Simulation summary

- CuHg2InS4 (Pmn21, No. 31): r2SCAN net moment 0.00 μB per atom
- SiTe4Y5 (C2/m, No. 12): r2SCAN+rVV10 net moment 0.00 μB per atom
- Al10O16Zn (R3m, No. 160): r2SCAN+rVV10 net moment 0.00 μB per atom
- LaMnC (P4/nmm): r2SCAN+rVV10 (remark: the magnetic order is undecided) net moment 0.58 μB per atom
- AlB4CrMn2 (Pmmm, No. 47): r2SCAN net moment 0.00 μB per atom
- Ca12F12O11S (P1, No. 1): r2SCAN net moment 0.00 μB per atom
- Ba4Zn (I4/mmm, No. 139): r2SCAN net moment 0.00 μB per atom
- TaV3Se8 (P-6m2): r2SCAN+rVV10 (remark: the magnetic order is undecided) net moment 0.14 μB per atom
- La2O4Sr (Fd-3m, No. 227): r2SCAN+rVV10 net moment 0.00 μB per atom
- Sr2TaN3 (C2/c): r2SCAN+rVV10 net moment 0.00 μB per atom
- Nd2O6PtZn (P21/c, No. 14): HSE06 (remark: 4f moments left out) net moment 0.00 μB per atom
- Ba2La2Se5 (Pnma, No. 62): r2SCAN net moment 0.00 μB per atom
- Ba8CoNb7O28 (Cm, No. 8): r2SCAN (remark: the magnetic order is undecided) net moment 0.09 μB per atom
- As2STe2 (P21/c, No. 14): r2SCANh net moment 0.00 μB per atom
- RbC3O3 (C2/m): r2SCAN net moment 0.00 μB per atom
- AgAl15As8Bi8 (C2, No. 5): r2SCAN+rVV10 net moment 0.00 μB per atom